GaSb in P42/mnm; HSE06; computed band gap 0.72 eV; vs experiment: GaSb (ZnS type, F-43m): band gap 0.7 eV (298 K)
Ag2MgFeF7 in Imma; HSE06; computed band gap 3.51 eV
TlCaMnCl5 in C2/c; HSE06; computed band gap 5.39 eV
rhombohedral AuSnGeAs in No. 160; HSE06; computed band gap 0.00 eV
tetragonal Sr2Sc2Ge2O in No. 139; HSE06; computed band gap 0.00 eV
rhombohedral SrLaTe2 in No. 166; r2SCAN+rVV10; computed band gap 0.00 eV
Li3PdIn2O6 in C2/m; HSE06; computed band gap 1.91 eV
monoclinic TlPaGeO5 in No. 15; r2SCAN; computed band gap 2.88 eV
Sr2CaPtO6 in P21/c; HSE06; computed band gap 0.31 eV
tetragonal ZnAu2Br4 in No. 121; r2SCAN+rVV10; computed band gap 1.00 eV
tetragonal KHgAsO4 in No. 82; HSE06; computed band gap 3.45 eV
monoclinic C11H19NO8 in No. 4; HSE06; computed band gap 4.72 eV
trigonal GaGeO3 in No. 162; HSE06; computed band gap 3.93 eV
BaBeCl4 in P21/m; HSE06; computed band gap 7.25 eV
rhombohedral Y6CrO12 in No. 148; HSE06; computed band gap 1.85 eV
Cu2ScAlO4 in P-3m1; HSE06; computed band gap 3.39 eV